Simulation summary

With r2SCAN+rVV10, we obtain for an unsupported 4-cation-layer (011) slab cleaved from ferroelectric o-Hf0.5Zr0.5O2 (Pca21) (P_s along c, interleaved Hf and Zr atomic layers, each surface carrying 3 H2O and the positive one donating 1 H⁺ to the negative one, counts per 37 Å² cell) (remark: not checked against measurements) a mean bond length ⟨d⟩ between H2O and its 1 cation neighbour on the face with positive bound charge of 2.21 angstrom and a mean Bader charge on H2O bonded to 1 cation at the positive polar face of 0.02 e.